compound & symmetry & system & theory & remark & result \\
\hline
NbSn (010) & Cmcm, #63 & film 10.2 angstroms in thickness & PBEsol+DMFT & - & maximum long-time d-shell magnetic moment in the paramagnetic phase 0.166 μB; largest unscreened (instantaneous) d-shell local moment 1.774 μB; quasiparticle mass enhancement 1/Z 1.105 \\
Ti$_3$In$_2$ (0001) & R$\bar{3}$m, #166 & film 9.8 angstroms in thickness & PBEsol+DMFT & - & maximum long-time d-shell magnetic moment in the paramagnetic phase 0.473 μB; largest unscreened (instantaneous) d-shell local moment 1.770 μB; quasiparticle mass enhancement 1/Z 1.391 \\
Sc$_2$Co$_2$GeSi & P4mm, #99 & - & PBEsol+DMFT & - & maximum long-time d-shell magnetic moment in the paramagnetic phase 0.149 μB; largest unscreened (instantaneous) d-shell local moment 1.398 μB; quasiparticle mass enhancement 1/Z 1.157 \\
HfTiMn4 & F-43m & neutral Hf-on-Ti antisite, 24-atom cell & PBEsol+DMFT & - & maximum long-time d-shell magnetic moment in the paramagnetic phase 0.849 μB; largest unscreened (instantaneous) d-shell local moment 2.206 μB \\
MnHfAs2O8 & I-4m2 & Cl substituting for O (2-fold site), 1 in 24 & PBEsol+DMFT & not the ground state & maximum long-time d-shell magnetic moment in the paramagnetic phase 4.867 μB; largest unscreened (instantaneous) d-shell local moment 4.880 μB \\
TiMn$_2$Pt$_3$ & Cmmm, #65 & - & PBEsol+DMFT & not the ground state & maximum long-time d-shell magnetic moment in the paramagnetic phase 3.801 μB; largest unscreened (instantaneous) d-shell local moment 3.918 μB \\
Ti$_3$Pt$_2$PdZn$_2$Al & Amm2, #38 & - & PBEsol+DMFT & - & maximum long-time d-shell magnetic moment in the paramagnetic phase 0.278 μB; largest unscreened (instantaneous) d-shell local moment 1.672 μB \\
FeB & Cmcm, #63 & - & PBEsol+DMFT & - & maximum long-time d-shell magnetic moment in the paramagnetic phase 1.003 μB; largest unscreened (instantaneous) d-shell local moment 1.930 μB \\
Ba$_2$CuO$_4$ (001) & I4/mmm, #139 & film 19.1 angstroms in thickness & PBEsol+DMFT & - & maximum long-time d-shell magnetic moment in the paramagnetic phase 0.062 μB; largest unscreened (instantaneous) d-shell local moment 0.883 μB; quasiparticle mass enhancement 1/Z 1.072 \\
Co$_2$Pd & P$\bar{6}$2m, #189 & - & PBEsol+DMFT & - & maximum long-time d-shell magnetic moment in the paramagnetic phase 1.250 μB; largest unscreened (instantaneous) d-shell local moment 1.774 μB; quasiparticle mass enhancement 1/Z 3.036 \\
Fe2Co2Ni & I4mm & (110) surface, 5.2 Å film & PBEsol+DMFT & - & maximum long-time d-shell magnetic moment in the paramagnetic phase 2.711 μB; largest unscreened (instantaneous) d-shell local moment 2.862 μB \\
ordered CuS$_{0.5}$Te$_{0.5}$ & I$\bar{4}$2d, #122 & - & PBEsol+DMFT & - & maximum long-time d-shell magnetic moment in the paramagnetic phase 0.014 μB; largest unscreened (instantaneous) d-shell local moment 0.437 μB; quasiparticle mass enhancement 1/Z 1.011 \\